Computed values

Within rev-vdW-DF2, CH2NH* on Al/Sc-terminated Al3Sc(111) (remark: this method missed its lab check) is found to have a ΔE_ads (negative for stable adsorption) of -2.11 eV and a formation energy w.r.t. CH4(g) + NH3(g) + H2(g) of 0.30 eV. Within rev-vdW-DF2//r²SCAN+rVV10, ZrCp(NMe2)3 adsorbed on Si(111), with one H on each top Si atom (coverage 0.87 × 10¹⁴ cm⁻², molecular state) (remark: not checked against measurements) is found to have a binding energy to the surface (negative if bound) of -0.58 eV. Within rev-vdW-DF2//r²SCAN+rVV10, SiF4/AlN(0001) with NH2 and NH3 on the top-layer Al atoms in a 3:1 ratio (coverage 1.00 × 10¹⁴ cm⁻², molecular state) (remark: not checked against measurements; the slab has an unscreened polarization field) is found to have a binding energy to the surface (negative if bound) of -0.24 eV. Within rev-vdW-DF2, BuOH adsorbed on bare Ru(0001) (coverage 0.99 per nm², intact) (remark: the same calculation in r2SCAN+rVV10 missed its lab check) is found to have a binding energy to the surface (negative if bound) of -1.06 eV. CF4 adsorbed on amorphous SiO2 with 4.1 OH per nm² (coverage 0.69 per nm², intact) was studied in ωB97M-V//r²SCAN+rVV10 (remark: the same calculation in r2SCAN+rVV10 missed its lab check; one small patch, and a learned potential made the glass; the surface is metastable, as it has a lower form), where its binding energy to the surface (negative if bound) equals -0.35 eV. Within r²SCAN+rVV10, benzaldehyde adsorbed on amorphous Al2O3 with 7.2 OH per nm² (coverage 0.90 × 10¹⁴ cm⁻², molecular state) (remark: not checked against measurements; one small patch, and a learned potential made the glass; the surface is metastable, as it has a lower form) is found to have a binding energy to the surface (negative if bound) of -1.21 eV. Within HSE06-D3//r²SCAN+rVV10, AlMe3 adsorbed on amorphous Si3N4 with 4.3 F and 4.3 NH per nm² (coverage 0.86 × 10¹⁴ cm⁻², molecular state) (remark: not checked against measurements; one small patch, and a learned potential made the glass; counts from the monomer, though the vapour can be largely dimers; the surface is metastable, as it has a lower form) is found to have a binding energy to the surface (negative if bound) of -1.17 eV. atomic Cl adsorbed on bare zinc-blende ZnS(110) (areal density of adsorbates: 0.82 nm⁻²) was studied in HSE06-D3//r²SCAN+rVV10 (remark: the same calculation in r2SCAN+rVV10 missed its lab check; the gap nearly closes, so it's sensitive to the cell and method), where its binding energy to the surface (negative if bound) equals -1.01 eV and its E(adsorbate/surface) − E(surface) − ½E(Cl2) equals 0.30 eV. BuNH2 adsorbed on bare Cu2O(111) (coverage 0.81 × 10¹⁴ cm⁻², molecular state) was studied in RPBE-D3//r²SCAN+rVV10, where its binding energy to the surface (negative if bound) equals -2.15 eV. Ni(tmeda)Cl2 adsorbed on Ni(111) (tmeda: tetramethylethylenediamine) was studied in RPBE//rev-vdW-DF2 (remark: the same calculation in rev-vdW-DF2 missed its lab check; may be bound too weakly, as this method favours another spin; some starts fell apart, so it may be short-lived), where its ΔE_ads (negative for stable adsorption) equals -0.19 eV and its formation energy with Ni(s), CH4(g), NH3(g), HCl(g) and H2(g) as reference species equals 6.64 eV. N2 adsorbed on Si-terminated Mo5Si3(110) was studied in r²SCAN+rVV10//rev-vdW-DF2 (remark: the same calculation in rev-vdW-DF2 missed its lab check), where its ΔE_ads (negative for stable adsorption) equals -0.50 eV and its formation energy relative to NH3(g) and H2(g) equals 1.48 eV. hydroxylated monoclinic HfO2(-111) (2.3 terminal OH and 2.3 bridging OH per nm²) with adsorbed WCl5 (coverage 0.76 × 10¹⁴ cm⁻², molecular state) was studied in RPBE-D3//r²SCAN+rVV10 (remark: not checked against measurements; at best metastable, as a reacted form is lower in r2SCAN+rVV10; a bond of the surface opens), where its binding energy to the surface (negative if bound) equals -2.67 eV.